| Formula | Symmetry | Case | Method | Remark | Overall reaction energy per atom removed [eV] |
|---|---|---|---|---|---|
| bulk Ga2O3 | C2/m | etch reaction 1/2 Ga2O3(s) + 3 HCl(g) + 2 PEt3(g) → GaCl3(PEt3)2(g) + 1.5 H2O(g) | RPBE//r²SCAN+rVV10 | only r2SCAN+rVV10 has a lab check's verdict | -2.08 |